First-principles data

Task: estimate the DFT-r2SCAN result for InSbSe [Pnma].
Answer: shear modulus 16 GPa and Young's modulus 39 GPa

Q: What does DFT-PBEsol give for B6Na [Pm-3m, No. 221]?
A: The energy of formation is 0.0 eV/atom.

Q: What does DFT-r2SCAN give for a (10-1) slab of Ga16Se31Te8W [Cm, No. 8] (remark: may be polar)?
A: The surface energy is 0.2 J/m2.

Q: What does DFT-r2SCAN give for a (11-20) slab of GdLiTe2 [P3m1, No. 156]?
A: The surface energy is 0.5 J/m2.

Task: estimate the DFT-r2SCAN result for Ca2Ga3 [Immm, No. 71].
Answer: bulk modulus 48 GPa

Q: What does r2SCAN+rVV10 give for MgC20N2F28 [P-1]?
A: The shear modulus is 7 GPa and the Young's modulus is 19 GPa.

Q: What does r2SCAN+rVV10 give for AlAs4In3 [I-42m, No. 121]?
A: The energy of formation is -0.4 eV/atom.

Q: What does r2SCAN+U give for La4MgMo2O12 [P-1, No. 2]?
A: The volume is 13 Å³/atom.